Computed values

rigid-ion Morse (force field) gives SrCaAl$_2$O$_5$ (Cm) (remark: doubtful: the cell and its end members may not have kept one structure) a mixing energy relative to Ca$_2$Al$_2$O$_5$ and Sr$_2$Al$_2$O$_5$ in the Ima2 structure of 16.11 meV atom⁻¹.